crystal & system & method & remark & result \\
\hline
H interstitial in amorphous InGaZnO4 (cooling rate 270 K/ps) & averaged over O sites with 1 Ga + 2 Zn neighbours & r²SCAN & a learned potential made the glass; not checked against measurements & energy relative to the mean O site, charge state +1 -0.26 eV \\
H interstitial in 1:2:1 (In:Ga:Zn) amorphous In-Ga-Zn oxide & site-averaged, O coordination: 2 In + 1 Ga + 1 Zn & r²SCAN & a learned potential made the glass; not checked against measurements & energy relative to the mean O site, charge state +1 -0.01 eV \\
an O vacancy in amorphous In-Ga-Zn oxide (In:Ga:Zn = 1:3:2) & mean over O sites bonded to 1 In + 1 Ga + 2 Zn & r²SCAN & a learned potential made the glass; not checked against measurements & energy relative to the mean O site, charge state +2 0.04 eV \\
an O vacancy in amorphous Ga-Zn oxide (Ga:Zn = 2:1) & mean over O sites bonded to 2 Ga + 2 Zn & r²SCAN & a learned potential made the glass; not checked against measurements & energy relative to the mean O site, charge state +2 -0.18 eV \\